Computed values

Within r2SCAN, Nb2PtGa3 [#194] is found to have a density of states within about 0.4 eV of the Fermi level of 0.350 states/eV per atom.